DFT results

At the DFT (r2SCAN) level, V_Ru^× (next to 3 Hf and 5 Sc) in Sc2HfRu3 (P-3m1, no. 164) (pure-element reservoirs, 36-atom supercell) shows an energy of formation of 2.08 eV.
At the r²SCAN+D3(BJ)-ATM+SOC level, S_Hf^× (site 2 of 4) in ordered Hf0.8Zr0.2S1.8Se0.2 (P3m1, no. 156) (pure-element reservoirs, 45-atom supercell) (remark: doubtful: it includes the strain energy of another functional's geometry) shows an energy of formation of 6.15 eV.
At the DFT (PBEsol) level, V_Mg^× in MgGeP2 (P-4m2, no. 115) (pure-element reservoirs, 32-atom supercell) shows an energy of formation of 2.35 eV.
According to PET-OMat-S (machine-learned potential), Ir_i^× in IrIn2 (Fm-3m, no. 225) (24-atom supercell, Ir-rich conditions) has an energy of formation of 0.22 eV.
At the PET-MAD-S 1.6 (machine-learned potential) level, N_i^× in Au2Cu (P-62m, no. 189) (27-atom supercell, Au-rich conditions) shows an energy of formation of 2.97 eV.
According to DFT (r2SCAN), H_i^× in ordered In0.8Al0.2P0.4Sb0.6 (P1, no. 1) (pure-element reservoirs, 30-atom supercell) has an energy of formation of 1.05 eV.
At the hybrid DFT (HSE06) level, V_In^× in Nb4InSiC2 (P-6m2, no. 187) (pure-element reservoirs, 32-atom supercell) (remark: doubtful: it includes the strain energy of another functional's geometry) shows an energy of formation of 2.48 eV.
At the DFT (r2SCAN) level, V_Se^× (site 4 of 4) in NbWS2Se2 (P3m1, no. 156) (pure-element reservoirs, 48-atom supercell) (remark: doubtful: it includes the strain energy of another functional's geometry) shows an energy of formation of 1.92 eV.
At the DFT (r2SCAN) level, a neutral O interstitial in Mg2Cd4S3Se3 (P3m1) (36-atom cell, from the pure elements) shows an energy of formation of -0.37 eV.
At the rMS-RPBEl level, V_Hf^× in Mg2HfO4 (Fd-3m, no. 227) (pure-element reservoirs, 28-atom supercell) shows an energy of formation of 13.47 eV.
At the DFT (r2SCAN) level, V_Al^× (site 4 of 5) in Ti3CoAl8 (P2/m, no. 10) (pure-element reservoirs, 24-atom supercell) shows an energy of formation of 2.67 eV.
At the hybrid DFT (HSE06) level, a neutral C vacancy in Al4CN2O (I-42m) (40-atom cell, from the pure elements) (remark: doubtful: it includes the strain energy of another functional's geometry) shows an energy of formation of 4.13 eV.
At the PET-OMAD-S (machine-learned potential) level, Al_Zn^× (next to 2 Al and 10 Zn) in Zn7Al (Fm-3m, no. 225) (32-atom supercell, Al-rich conditions) shows an energy of formation of 0.07 eV.
At the PET-OMat-S (machine-learned potential) level, a neutral Co vacancy in CaCo3B2 (P6/mmm) (36-atom cell, from the pure elements) shows an energy of formation of 2.15 eV.
At the hybrid DFT (HSE06) level, V_Si^× (5-fold site) in CaCu4Si3 (P4/mmm, no. 123) (pure-element reservoirs, 32-atom supercell) (remark: doubtful: it includes the strain energy of another functional's geometry) shows an energy of formation of 1.58 eV.
According to MS-PBEl, V_Cs^× in CsAgAu2Se2 (C2/m, no. 12) (pure-element reservoirs, 36-atom supercell) (remark: doubtful: it includes the strain energy of another functional's geometry) has an energy of formation of 2.99 eV.
At the r²SCAN+D3(BJ) level, Se_i^× in ordered MoReS3.5Se0.5 (Pm, no. 6) (pure-element reservoirs, 24-atom supercell) (remark: doubtful: the cells may differ in a second way, such as a distortion that only some of them made, so their differences needn't come from the stated change) shows an energy of formation of 2.93 eV.
According to DFT (PBEsol), V_Gd^× in GdRu3B2 (P6/mmm, no. 191) (pure-element reservoirs, 36-atom supercell) has an energy of formation of 4.35 eV.
According to hybrid DFT (HSE06), a neutral Ca vacancy (14-fold site) in Ca4Bi2O (I4/mmm) (35-atom cell, from the pure elements) (remark: doubtful: it includes the strain energy of another functional's geometry) has an energy of formation of 3.76 eV.
According to r²SCAN+D3(BJ), a neutral C interstitial in LaPdIn4Ga2 (P4/mmm) (32-atom cell, from the pure elements) has an energy of formation of 2.88 eV.
At the rev-vdW-DF2 level, Al_Cu^× in Ru2PtCuAl2 (Cmmm, no. 65) (pure-element reservoirs, 24-atom supercell) (remark: doubtful: it includes the strain energy of another functional's geometry) shows an energy of formation of -2.39 eV.
At the DFT (r2SCAN) level, V_Hf^× in HfFe4Pt (F-43m, no. 216) (pure-element reservoirs, 24-atom supercell) shows an energy of formation of 3.97 eV.
At the SevenNet-l3i5 (machine-learned potential) level, Cu_Ca^× (15-fold site) in Ca3Cu8Ga3 (P-1, no. 2) (pure-element reservoirs, 28-atom supercell) shows an energy of formation of 1.62 eV.
According to DFT (LDA), a neutral Li vacancy in LiBH4 (Ama2) (48-atom cell, from the pure elements) (remark: doubtful: it includes the strain energy of another functional's geometry) has an energy of formation of 4.71 eV.